Calculated properties

amorphous InGaZnO4 of low density (5.24 g/cm³), O atom (neighbours Ga at 1.83 Å (which has 3 O), Ga at 1.87 Å (4 O), Zn at 1.94 Å (4 O); 2.93 Å from the defect) at an O vacancy (charge +1; the missing O was bonded to 2 In and 1 Ga; nearest metals Ga at 1.8 Å, In at 2.3 Å, In at 2.4 Å, Ga at 3.2 Å and In at 3.4 Å); r²SCAN (remark: a learned potential made the glass; this form is never the stable one in HSE06); l = 0 component of the spin population in the atom's PAW augmentation sphere: 0.007 electrons; p-projected spin density integrated over the atomic PAW sphere: 0.062 electrons